Computed values

rhombohedral O6Si2SrZn (space group R-3) by SOGGA → me* 0.48 m₀
monoclinic BiS6ScY2 (space group C2/m) by DFT-PBEsol → me* 0.34 m₀
rhombohedral CdO6Sc2Si (space group R3) by DFT-r2SCAN → me* 0.63 m₀
monoclinic GdRbSSe (space group P2/m) by DFT-HSE06 (remark: doubtful) → me* 0.51 m₀
orthorhombic MoO8Ta2 (space group Cmm2), +0.8% biaxial strain in the (100) plane by DFT-PBEsol (remark: doubtful) → me* 3.21 m₀
monoclinic C9H10P2 (space group P2_1) by HISS (remark: doubtful) → me* 4.09 m₀
rhombohedral BeMg3S2Se2 (space group R3m) by DFT-r2SCAN → me* 0.27 m₀
monoclinic N (space group C2/m), at 1.5 GPa by PBEsol+D3(BJ) → me* 1.86 m₀
orthorhombic AlO (space group Imm2) by DFT-r2SCAN (remark: doubtful) → me* 0.70 m₀
tetragonal Br2HK (space group I4/mcm), +4.5% shear strain between [001] and [100] by DFT-r2SCAN → me* 0.36 m₀
GaAlAs2 (space group P-4m2), +1.8% shear strain between [100] and [001] by AM05 → me* 0.07 m₀
rhombohedral CsF6I (space group R-3m) by MS2 → me* 2.34 m₀
Mg5TeSe4 (space group Immm), -1% biaxial strain in the (100) plane by mTASK → me* 0.32 m₀
tetragonal AuCs2K3O2Te (space group P-4m2), on the lattice of K3Rb2AuO2Te by DFT-HSE06 → me* 1.06 m₀
monoclinic C3GeSi2 (space group Cm), -0.8% biaxial strain in the (100) plane by GFN1-xTB (tight binding) → me* 0.72 m₀
β-acetonitrile (C2H3N), at 1 GPa by HSE12 → me* 1.09 m₀